First-principles data

formula; system; method; remark; Al 2p3/2 core-level shift with respect to the substrate line [eV]
bare amorphous Al2O3; "surface Al atom (bonded to 4 O; 1.8 Å below the surface's top heavy atom; one of 9 alike)"; PBEsol ΔSCF on r2SCAN+rVV10 geometries; one small patch, and a learned potential made the glass; 0.10